Calculated properties

monoclinic Sr4Zn2N2AsP [#6]
functional: hybrid DFT (HSE06)
remark: doubtful: it includes the strain energy of another functional's geometry
mixing energy relative to Sr2ZnNAs and Sr2ZnNP in the P21/m structure: 1.730 meV atom⁻¹